Simulation summary

Calculations on a vacuum-separated ZrO<sub>2</sub> (011) slab containing 8 cation planes and constructed from the non-centrosymmetric orthorhombic structure (space group Pca2_1) (polarization axis c, -3% applied biaxial strain, adsorbate-free, faces identified by their as-cleaved polarity) with r2SCAN+rVV10 (remark: not checked against measurements) yield an E<sub>rel</sub> of the parent bulk at equal strain (ref. unstrained bulk m-phase, P21/c) of 107.6 meV per cation.